First-principles data

* HoOH (F-43m): r²SCAN max. atomic spin moment ms 3.897 Bohr magnetons
* Mn3Y3S8 (R-3m), substitutional Ni on the Mn site (NiMn) (4-fold site), sublattice concentration 1/6: GGA-PBEsol (remark: not the ground state) max. atomic spin moment ms 4.064 Bohr magnetons
* VOF2 (Cc): r²SCAN max. atomic spin moment ms 0.818 Bohr magnetons
* IrFr3F6 (Fm-3m), neutral Ir self-interstitial (Ir_{i}), 30-atom simulation cell: HSE (remark: doubtful: differences from other cells or methods may come from unequal k-meshes, smearings or other settings) max. atomic spin moment ms 0.919 Bohr magnetons
* NbHf2ScO8 (C2), substitutional F on the O site (FO) (4-fold site), sublattice concentration 1/16: r²SCAN (remark: doubtful: the result may have an error that comes from the set-up or the analysis) max. atomic spin moment ms 0.517 Bohr magnetons
* (100)-oriented VNa3Br6 surface (C2), 6.7 Å thin film: HSE max. atomic spin moment ms 1.897 Bohr magnetons
* Al2V2O7 (C2/c), (001) surface, 9.7 Å film: HISS max. atomic spin moment ms 0.863 Bohr magnetons
* Ge2OF4 (Cc), neutral F-site vacancy (VF) (site 1 of 4), 28-atom simulation cell: HSE (remark: doubtful: differences from other cells or methods may come from unequal k-meshes, smearings or other settings) max. atomic spin moment ms 0.374 Bohr magnetons